Simulation summary

crystal & case & theory & remark & result \\
\hline
amorphous InGaZnO4 (cooled at 270 K/ps) & O atom (bonded to 3 In at 2.06 to 2.12 Å), defect-free, quenched sample 6 & HSE06 on r²SCAN geometries & such values missed their lab check; a learned potential made the glass & quadrupole coupling C_Q of ¹⁷O 4.37 MHz \\
amorphous InGaZnO_x (In/Ga/Zn molar ratio 2/1/1) & O atom (bonded to 2 In and 2 Ga; 2.57 Å from the defect) at an O vacancy holding one H (charge +1; as H on metal; the missing O was bonded to 2 Ga and 1 Zn; nearest metals Ga at 1.9 Å, Zn at 1.9 Å, Ga at 2.4 Å, Ga at 2.4 Å and Ga at 3.4 Å) & r²SCAN & such values missed their lab check; a learned potential made the glass & quadrupole coupling C_Q of ¹⁷O 1.71 MHz; field-gradient asymmetry η 0.59 \\
amorphous Ga-Zn-O with Ga:Zn = 1:5 & O atom (bonded to 4 Zn at 1.92 to 2.20 Å), quenched sample no. 2, free of defects & HSE06 on r²SCAN geometries & such values missed their lab check; a learned potential made the glass & quadrupole coupling C_Q of ¹⁷O -2.80 MHz \\
amorphous In-Ga-Zn oxide (In:Ga:Zn = 1:2:1) & O atom (bonded to 2 Ga and 1 Zn; 2.94 Å from the defect) at an O vacancy holding one H (charge +1; as H on metal; the missing O was bonded to 3 Ga; nearest metals Ga at 1.7 Å, Ga at 2.7 Å, Zn at 3.2 Å, Ga at 3.3 Å and Zn at 3.5 Å) & HSE06 on r²SCAN geometries & such values missed their lab check; a learned potential made the glass & quadrupole coupling C_Q of ¹⁷O -5.38 MHz \\